Simulation summary

| compound | space group | theory | result |
|---|---|---|---|
| AgLaPoS | R-3m, #166 | r2SCAN shifted to the HSE06 gap with spin–orbit coupling | calculated optical absorption onset relative to Eg 0.24 eV; direct absorption edge (α = 10 μm⁻¹) 1.98 eV; linear absorption coefficient (direct transitions, 589 nm) 15 per μm; ideal solar cell efficiency for a 0.5 μm thick absorber with direct absorption only 25.1 % |
| Mg-In-Sn compound Mg3In2Sn | P4/mmm, #123 | r2SCAN | bulk modulus K 48 GPa |